| Crystal | Space group | System | Method | Remark | Result |
|---|---|---|---|---|---|
| intermetallic CrCoPt<sub>2</sub> | P4/mmm | +1.5% (001) biaxial strain | hybrid DFT (HSE06) | doubtful: the cells may be in different spin or electronic states, so their differences needn't come from the stated change | magnetic moment 1.5 μB/atom |
| K2Li2HfTe4 | C2/m | - | rev-vdW-DF2 | doubtful | electron effective mass 0.32 m_e |
| intermetallic Hf<sub>4</sub>WMn<sub>5</sub> | P4/mmm | - | DFT (LDA) | - | average DOS within approximately ±0.2 eV of the Fermi level 0.996 states/eV per atom; max. atomic spin moment m<sub>s</sub> 0.001 Bohr magnetons |
| LaCu5 | F-43m | - | DFT-PBEsol | - | atomic volume 15 Å³ per atom |